Computed values

intermetallic CoAgGa in P3m1, #156 (spin-unpolarized) was studied in PBE, where its V/N equals 15 Å3/atom.
L12 PtNi3 was studied in PBE (remark: without LO-TO splitting), where its highest-frequency Γ mode without LO–TO splitting equals 246 cm^-1.